1. tau-MnAl (space group P4/mmm), +1% uniaxial strain along [100], other dimensions held: GGA-PBEsol density of states N(E) averaged over approximately EF ± 0.2 eV 0.543 states/eV per atom, average Fermi velocity 4.583 10⁵ m/s, spin polarisation in the vicinity of the Fermi level -39.96 %, largest local spin magnetic moment μ_spin 2.327 μ_B, total energy per atom referenced to zero strain 1.171 meV/atom, axial stress under uniaxial loading (tensile positive) 2.978 GPa [measured: unstrained MnAl (τ, P4/mmm): ordered moment 1.94 μB (for Mn)]